Simulation summary

Compound; Symmetry; Method; Result
Rh2CrSn; P4/mmm; r2SCAN meta-GGA; modulus of the Cr atomic spin moment with SO coupling 3.38 Bohr magnetons
BaFePoO6; C2; r2SCAN+U; "modulus of the Fe atomic spin moment with SO coupling 3.35 Bohr magnetons; total ms (with SOC) 4.00 μB per formula unit"
triclinic Br8KLi2Os; P-1, triclinic; r2SCAN+rVV10; modulus of the Os atomic spin moment with SO coupling 1.56 Bohr magnetons
monoclinic Cm(NO3)(SO4)·3H2O; P2_1/m, monoclinic; r2SCAN+rVV10; absolute local spin moment on curium including SOC 6.32 Bohr magnetons
SrFe2IrO6(O2); P-1; r2SCAN+U; "modulus of the Fe atomic spin moment with SO coupling 3.76 Bohr magnetons; modulus of the Ir atomic spin moment with SO coupling 0.88 Bohr magnetons"
monoclinic MnNa2O6Tl2; C2/m, monoclinic; r2SCAN meta-GGA; modulus of the Mn atomic spin moment with SO coupling 2.56 Bohr magnetons
USiPO; Pmc21; r2SCAN meta-GGA; modulus of the U atomic spin moment with SO coupling 1.97 Bohr magnetons
monoclinic PuS6Y5; C2/m, monoclinic; r2SCAN meta-GGA; modulus of the Pu atomic spin moment with SO coupling 4.82 Bohr magnetons